First-principles data

DFT (r2SCAN) gives SnZr2 (Pnma) a volume of 23 Å³/atom.